{"compound": "Sr3LaMn2W2O12", "space_group": "#1", "method": "r²SCAN+U", "B/G": 2.31, "longitudinal sound velocity vL [km s⁻¹]": 5.73, "transverse sound velocity [km s⁻¹]": 3.00, "vm [km s⁻¹]": 3.36, "θD [K]": 425, "κL,min [W/mK]": 1.2}
{"compound": "NiRh4Ga5", "space_group": "#123", "method": "DFT-r2SCAN", "remark": "metallic, and in good metals electrons carry most of the heat", "B/G": 3.23, "longitudinal sound velocity vL [km s⁻¹]": 5.28, "transverse sound velocity [km s⁻¹]": 2.47, "vm [km s⁻¹]": 2.79, "θD [K]": 351, "κL,min [W/mK]": 1.0}
{"compound": "Cs2MnO4", "space_group": "Pnma", "method": "r²SCAN+U", "B/G": 2.11, "longitudinal sound velocity vL [km s⁻¹]": 3.12, "transverse sound velocity [km s⁻¹]": 1.68, "vm [km s⁻¹]": 1.88, "θD [K]": 202, "κL,min [W/mK]": 0.47}
{"compound": "La8Bi3AsTe4", "space_group": "#166", "method": "r²SCAN+rVV10", "remark": "metallic, and in good metals electrons carry most of the heat", "B/G": 1.85, "longitudinal sound velocity vL [km s⁻¹]": 3.77, "transverse sound velocity [km s⁻¹]": 2.11, "vm [km s⁻¹]": 2.35, "θD [K]": 216, "κL,min [W/mK]": 0.42}